ScO(OH)·H$_{2}$O [P2$_{1}$, monoclinic], element: O by r2SCAN, initial state alone → average oxygen 1s XPS binding energy (initial-state estimate) 526.46 eV, span of 1s core-level energies over all oxygen sites without final-state effects 1.16 eV
BaNb4O6 [P4/mmm], element: O by r2SCAN, initial state alone → average oxygen 1s XPS binding energy (initial-state estimate) 530.16 eV, span of 1s core-level energies over all oxygen sites without final-state effects 1.54 eV